First-principles data

1. hydroxylated monoclinic HfO2(-111), with 2.3 terminal OH and 2.3 bridging OH per nm², after replacing 4.6 OH per nm² by F, reaction OH(surface) + HF(g) → F(surface) + H2O(g), 1.31 nm² cell: rev-vdW-DF2//r2SCAN+rVV10 (remark: not checked against measurements) mean ΔE_rxn from zero up to this coverage -0.39 eV, mean reaction energy between 3.1 nm⁻² and this coverage -0.31 eV
2. gas-phase dissociation Si(OMe)2(OiPr) → Si(OMe)2 + OiPr: ωB97M-V//ωB97X-D3(BJ) (remark: not checked against measurements) bond strength (BDE, 0 K) 2.70 eV
3. ZrH3⁻ formation by electron attachment to gas-phase ZrH4 with loss of a neutral hydrogen atom: B2GP-PLYP-D3(BJ)//ωB97X-D3(BJ) (remark: not checked against measurements; a ground state's spin is unsure) thermochemical onset at 0 K 2.37 eV
4. bare Mo(110), (ethylcyclopentadienyl)(pyrrolyl)ruthenium adsorbed, 1.12 nm² cell, gas at 10 Pa: transition-state theory on r2SCAN+rVV10 (remark: the adsorbed molecule has a nearly broken bond) lg θ_eq for molecular adsorption at 250 °C, with no reactions considered 0.0
5. the gas-phase dissociative ionization e⁻ + InFCl → InCl + F⁺ + 2 e⁻: B2GP-PLYP-D3(BJ)//ωB97X-D3(BJ) (remark: not checked against measurements) thermochemical onset at 0 K 19.96 eV
6. polar orthorhombic (Pca21) ZrO2 with Y on 3.12% of the cation sites, Sc on 3.12% of the cation sites and compensating vacancies on 1.56% of the O sites, stress-free, one quasi-random Zr30YScO63 cell: r2SCAN+rVV10 direction-averaged clamped-strain static permittivity 24.8, clamped static relative permittivity along a (long axis) 21.0, ε_22^S (static) 26.1, low-frequency dielectric constant along [001], the polar axis, at constant strain 27.2
7. SiI3(a) → SiI2(a) + I(a) on the (110) face of CsCl-prototype RuSi terminated by both Ru and Si: rev-vdW-DF2 (remark: not checked against measurements) surface reaction energy ΔE, each adsorbate in its own cell 0.02 eV
8. shorted FeCAP made of (001)-oriented Pca21 HfO2 and (0001)-oriented, nitrogen-terminated WN electrodes, 8 cation planes thick, NiAs-type WN strained to fit the film, abrupt single-domain model, polarization counted from cubic fluorite: PBEsol with a finer k-mesh on r2SCAN+rVV10 geometries (remark: the same calculation in r2SCAN+rVV10 missed its lab check; the electrode is strained by up to 6.7%; an electrode reconstructed; includes any change in the interface's bonding) Δφ_Bn on switching P from pointing toward the electrode to pointing away from it -2.34 eV